{"formula": "GaAs–Si1−xGex (x = 0.9375) heterointerface on GaAs(110)", "xc": "HSE06 + SOC", "valence band offset of GaAs with respect to Si0.0625Ge0.9375 [eV]": -0.537, "calculated band gap Eg of GaAs [eV]": 1.304, "calculated band gap Eg of Si0.0625Ge0.9375 [eV]": 0.736}